HSE06 predicts that a pair made of Mo on the In site and an O self-interstitial (Mo_In–O_i) in bixbyite indium oxide [Ia-3, #206] (charge 0, spin 1/2, on the In site with 6 O at a mean 2.19 Å, about C1 symmetry, nucleus: In with 6 O at 2.13 to 2.24 Å, 3.42 Å from the atom with the most spin) has an indium-115 quadrupole coupling constant eQV_zz/h of 129 MHz, a quadrupolar asymmetry parameter η_Q of 0.73, a N↑ − N↓ in the atom's Voronoi cell of 0.007 electrons, an atomic s spin population ρ_s (PAW sphere) of 0.006 electrons and a PAW-sphere p spin population of the atom of 0.003 electrons.